First-principles data

sapphire (alumina), Co substituting for Al, charge -1, spin 3/2, about C3 symmetry, nucleus: Co with 6 O at 1.97 to 2.14 Å, part of the defect and with the most spin / DFT-HSE06 (remark: transition-metal guests' couplings missed their lab check; the orbital term is left out, and may be large) / smallest-magnitude principal value of the ⁵⁹Co hyperfine tensor -113 MHz / ⁵⁹Co principal A value (middle by magnitude) -185 MHz / largest-magnitude principal value of the ⁵⁹Co hyperfine tensor -185 MHz / cobalt-59 Fermi contact coupling due to core polarisation -230 MHz